{"compound": "Ta3NbW2Pt2", "space_group": "Pmm2", "method": "MACE-MPA-0 (machine-learned potential)", "volume [Å³/atom]": 17.0}
{"compound": "C2HgN2O2", "space_group": "Cmce", "method": "PET-OMat-S+D3(BJ) (machine-learned potential)", "volume [Å³/atom]": 16.0}